r2SCAN gives orthorhombic SrMg$_4$Al in Pmma a spectral width of the indefinite-permittivity range of 0.00 eV and an interband ε$_2$ averaged over 800–2500 nm of 42.
r2SCAN predicts that monoclinic CaPd$_3$Sb$_2$ in C2/m has a spectral width of the indefinite-permittivity range of 0.00 eV and an interband ε$_2$ averaged over 800–2500 nm of 35.
r2SCAN predicts that tetragonal Ba$_2$Au$_4$Sn$_3$Bi in P-4m2 has a spectral width of the indefinite-permittivity range of 0.00 eV and an interband ε$_2$ averaged over 800–2500 nm of 33.
r2SCAN predicts that monoclinic Ca$_2$Au$_7$Ga$_2$ in C2/m has a spectral width of the indefinite-permittivity range of 0.00 eV and an interband ε$_2$ averaged over 800–2500 nm of 43.
r2SCAN predicts that tetragonal CaLa$_3$Au$_4$ in I4/mmm has a spectral width of the indefinite-permittivity range of 0.00 eV and an interband ε$_2$ averaged over 800–2500 nm of 27.
r2SCAN gives orthorhombic LaRhIrAl$_5$ in Imm2 a spectral width of the indefinite-permittivity range of 0.00 eV and an interband ε$_2$ averaged over 800–2500 nm of 34.
r2SCAN predicts that hexagonal Ca$_3$AuGa$_3$Sn$_2$ in P-62m has a spectral width of the indefinite-permittivity range of 0.02 eV and an interband ε$_2$ averaged over 800–2500 nm of 32.
r2SCAN predicts that tetragonal YVFe$_2$ in P4/mmm has a spectral width of the indefinite-permittivity range of 0.00 eV and an interband ε$_2$ averaged over 800–2500 nm of 38.
r2SCAN gives hexagonal V$_4$AuGeN$_2$ in P-6m2 a spectral width of the indefinite-permittivity range of 0.00 eV and an interband ε$_2$ averaged over 800–2500 nm of 51.
r2SCAN gives orthorhombic Mg$_3$Pd$_3$Sn in Cmmm a spectral width of the indefinite-permittivity range of 0.00 eV and an interband ε$_2$ averaged over 800–2500 nm of 33.
r2SCAN gives CaAu7In2Si2 in C2/m a spectral width of the indefinite-permittivity range of 0.00 eV and an interband ε$_2$ averaged over 800–2500 nm of 38.
r2SCAN predicts that orthorhombic Ca$_2$Ag$_5$Al$_5$ in Pmmm has a spectral width of the indefinite-permittivity range of 0.00 eV and an interband ε$_2$ averaged over 800–2500 nm of 31.
r2SCAN gives orthorhombic TaMo$_3$ in Cmmm a spectral width of the indefinite-permittivity range of 0.00 eV and an interband ε$_2$ averaged over 800–2500 nm of 30.
r2SCAN gives monoclinic Sc$_3$Cu$_4$Ga$_2$ in C2/m a spectral width of the indefinite-permittivity range of 0.00 eV and an interband ε$_2$ averaged over 800–2500 nm of 40.
r2SCAN gives monoclinic Ni$_7$Ir$_3$Si$_4$ in C2/m a spectral width of the indefinite-permittivity range of 0.00 eV and an interband ε$_2$ averaged over 800–2500 nm of 39.
r2SCAN predicts that monoclinic SrMgAl in C2/m has a spectral width of the indefinite-permittivity range of 0.00 eV and an interband ε$_2$ averaged over 800–2500 nm of 30.
r2SCAN predicts that orthorhombic La$_2$Ge$_3$Si in Imm2 has a spectral width of the indefinite-permittivity range of 0.00 eV and an interband ε$_2$ averaged over 800–2500 nm of 42.
r2SCAN gives orthorhombic Zr$_5$Zn$_3$ in Cmmm a spectral width of the indefinite-permittivity range of 0.00 eV and an interband ε$_2$ averaged over 800–2500 nm of 48.
r2SCAN predicts that monoclinic Ag$_4$Zn$_5$Al$_2$ in P2/m has a spectral width of the indefinite-permittivity range of 0.00 eV and an interband ε$_2$ averaged over 800–2500 nm of 43.
r2SCAN gives monoclinic InGa in C2/m a spectral width of the indefinite-permittivity range of 0.00 eV and an interband ε$_2$ averaged over 800–2500 nm of 55.
r2SCAN+rVV10 gives trigonal Ba$_6$Pt$_2$Au in P-31m a spectral width of the indefinite-permittivity range of 0.00 eV and an interband ε$_2$ averaged over 800–2500 nm of 19.
r2SCAN gives tetragonal Y$_2$ScAlN in P4/mmm a spectral width of the indefinite-permittivity range of 0.00 eV and an interband ε$_2$ averaged over 800–2500 nm of 7.2.
r2SCAN gives SrPdAl9 in P63/mmc a spectral width of the indefinite-permittivity range of 0.00 eV and an interband ε$_2$ averaged over 800–2500 nm of 61.
r2SCAN predicts that hexagonal ScWB$_4$ in P6/mmm has a spectral width of the indefinite-permittivity range of 0.00 eV and an interband ε$_2$ averaged over 800–2500 nm of 23.